DFT results

Calculations on BRh3Ti (Pm-3m, cubic) with DFT (r2SCAN) yield a ratio of the density of states at the Fermi level to its mean on the emptier side of 0.35 and a mean density of states on the emptier side of 0.46 per eV per atom.

With DFT (r2SCAN), we obtain for AsBaCu (P-6m2, hexagonal) a ratio of the density of states at the Fermi level to its mean on the emptier side of 0.15 and a mean density of states on the emptier side of 0.38 per eV per atom.

With DFT (r2SCAN), we obtain for MoOsReSc (F-43m, cubic) a ratio of the density of states at the Fermi level to its mean on the emptier side of 0.36 and a mean density of states on the emptier side of 0.60 per eV per atom.